First-principles data

r²SCAN with HSE06 band edges gives Cl on O's site in Bi2(SeO3)3 (P21/c) (site 4e at 0.06 0.05 0.43) an unpaired electron count at charge +1 of 0.00, an unpaired electron count at charge 0 of 1 and an unpaired electron count at charge -1 of 0.00.

r²SCAN+rVV10 with HSE06 band edges predicts that the point defect Y<sub>i</sub> in triclinic YPSe<sub>3</sub>S (P-1, No. 2) (remark: further charges may be stable) has an unpaired electron count at charge +3 of 0.00, an unpaired electron count at charge +1 of 0.00 and an unpaired electron count at charge 0 of 1.